formula	space group	system	theory	remark	result
Rh2PdZn9	P4/mmm	neutral Zn vacancy (site 4 of 4), 48-atom cell	r²SCAN	-	average outward breathing displacement of the defect's nearest neighbours -0.041 angstrom; max. displacement of host atoms 0.131 angstrom
MgZn7S7Se	P3m1, #156	neutral point defect v_{S} (site 7 of 7), 48 atoms per supercell, pure elements as reference	PBEsol+D3(BJ)	doubtful: it includes the strain energy of another functional's geometry	ΔEf 4.43 eV
IrCu3(100) surface	P4/nmm, #129	thickness t = 6.7 Å	r²SCAN	-	electronic DOS in a window of about ±0.2 eV centered on the Fermi energy 0.726 states/eV per atom
W2V2S7Se	Cm	neutral V vacancy (site 1 of 2), 24-atom cell, from the pure elements	r²SCAN	doubtful: it includes the strain energy of another functional's geometry	ΔEf 5.18 eV
V5Cr6MoGe4	C2, #5	-	HSE	doubtful: it includes the strain energy of another functional's geometry	enthalpy of mixing ΔH_mix from the R32 end members Cr3Mo3Ge2 and V3Cr3Ge2 0.083 meV atom⁻¹
Ba2MgB2O6	R-3m	Se substituting for O, 1 in 24	HSE	doubtful: the cell isn't fully relaxed	theoretical maximum gap around the Fermi energy 5.299 eV; theoretical energy gap between occupied and unoccupied states 5.299 eV
PtAu4	I4/m, #87	-	HSE	-	electronic DOS in a window of about ±0.4 eV centered on the Fermi energy 0.264 states/eV per atom
MnNi5	Cmmm	(100) surface, 5.2 Å film	r²SCAN	-	net magnetization 1.33 μB/atom